Calculated properties

We ran GGA-PBEsol on Ag₃In₃Bi₂ in Pm (biaxially strained by +2% in the (001) plane, cell otherwise fixed) and found that its density of states within about 0.2 eV of the Fermi level is 0.403 states/eV per atom, its energy relative to the unstrained cell is 6.684 meV/atom and its mean in-plane stress, positive in tension is 2.113 GPa.

When TaVSe₅ in I4mm is calculated with LDA, the density of states within about 0.2 eV of the Fermi level is 0.675 states/eV per atom.

We ran rev-vdW-DF2 on NiZnPBr in R3m and found that its density of states within about 0.2 eV of the Fermi level is 0.595 states/eV per atom and its mean Fermi velocity is 3.783 10⁵ m/s.

When NiAl₂ in P-3m1 (uniaxial strain ∥ [0001]: -2.4%, transverse dimensions constant) is calculated with rev-vdW-DF2, the density of states within about 0.2 eV of the Fermi level is 0.409 states/eV per atom.

We ran rev-vdW-DF2 on PtSnWTe₆ in P3m1 and found that its density of states within about 0.2 eV of the Fermi level is 0.620 states/eV per atom.

When LuTmIn₂ in Fm-3m is calculated with r²SCAN, the density of states within about 0.2 eV of the Fermi level is 2.407 states/eV per atom, the mean Fermi velocity is 1.601 10⁵ m/s, the spin polarisation near the Fermi level is -76.58 % and the largest spin moment on one atom is 1.477 μB.

When InGaSbBi in R3m ((10-10)-plane biaxial strain: +3%) is calculated with GGA-PBE, the density of states within about 0.2 eV of the Fermi level is 0.121 states/eV per atom.

We ran GGA-PBEsol on tetragonal BaNi2As2 in I4/mmm and found that its density of states within about 0.2 eV of the Fermi level is 0.775 states/eV per atom.

When Nb₄N₅ in I4/m is calculated with r²SCAN, the density of states within about 0.2 eV of the Fermi level is 0.191 states/eV per atom.

We ran r²SCAN on ordered Hf₀.₅Zr₀.₅TaSi₂ in Pmm2 ((001)-plane biaxial strain: +1%) and found that its density of states within about 0.2 eV of the Fermi level is 0.391 states/eV per atom and its mean in-plane stress, positive in tension is 2.040 GPa.

We ran GGA-PBE on CdCuO₂ in P3m1 and found that its density of states within about 0.2 eV of the Fermi level is 0.875 states/eV per atom and its mean Fermi velocity is 1.606 10⁵ m/s.

We ran PBEsol+SOC on NaAs in P4/mmm (remark: doubtful) and found that its density of states within about 0.2 eV of the Fermi level is 0.293 states/eV per atom.

We ran LDA on ZrNi2 in Fd-3m (at 1.5 GPa) and found that its density of states within about 0.2 eV of the Fermi level is 1.040 states/eV per atom.

When ordered Sr₀.₅Ca₀.₅MnBi₂ in P4mm is calculated with GGA-PBEsol (remark: not the ground state; doubtful), the density of states within about 0.2 eV of the Fermi level is 0.698 states/eV per atom.

We ran GGA-PBEsol on a sheet of Ti2Sn2S7Se (+1.6% uniaxial strain along a shortest lattice vector) and found that its density of states within about 0.2 eV of the Fermi level is 0.153 states/eV per atom and its uniaxial stress, positive in tension is 0.920 N/m.

We ran GGA-PBEsol on a sheet of HfNbS4 (-2% biaxial strain in its plane) and found that its density of states within about 0.2 eV of the Fermi level is 0.338 states/eV per atom.

When PdIr in R-3m is calculated with GGA-PBEsol, the density of states within about 0.2 eV of the Fermi level is 1.242 states/eV per atom and the mean Fermi velocity is 4.055 10⁵ m/s.

When Co₃Sn₃Si in Cm is calculated with WC, the density of states within about 0.2 eV of the Fermi level is 0.600 states/eV per atom.

When Al (aluminium) in Fm-3m is calculated with PBE+SOC, the density of states within about 0.2 eV of the Fermi level is 0.381 states/eV per atom and the mean Fermi velocity is 14.83 10⁵ m/s.

We ran LAK on C15 ZrZn2 in Fd-3m and found that its density of states within about 0.2 eV of the Fermi level is 1.171 states/eV per atom.

We ran GGA-PBEsol on a two-dimensional (2D) nanosheet of HfMoS₄ (with the lattice vectors of TiMoS₄) and found that its density of states within about 0.2 eV of the Fermi level is 0.519 states/eV per atom.

We ran RPBE on FeB-type hafnium monosilicide and found that its density of states within about 0.2 eV of the Fermi level is 0.215 states/eV per atom.

When B2 CoGa in Pm-3m is calculated with GGA-PBEsol, the density of states within about 0.2 eV of the Fermi level is 0.639 states/eV per atom and the mean Fermi velocity is 2.487 10⁵ m/s.

We ran PW91 on Pd₂CuBi in P-6m2 (with the lattice vectors of Pd₂CuSn) and found that its density of states within about 0.2 eV of the Fermi level is 0.475 states/eV per atom and its mean Fermi velocity is 6.272 10⁵ m/s.